Simulation summary

formula, system, theory, average Ge–C bond length [Å], closest intermolecular Ge···H contact [Å], shortest intermolecular germanium–germanium contact distance [Å], closest intermolecular Ge···C contact [Å]
solid C2H8GeO (SMILES CO[CH2][GeH3]), "molecular crystal, space group Pna21, 8 formula units per primitive cell, hypothetical packing copied from the Si analogue", rev-vdW-DF2, 1.968, 2.99, 4.33, 3.82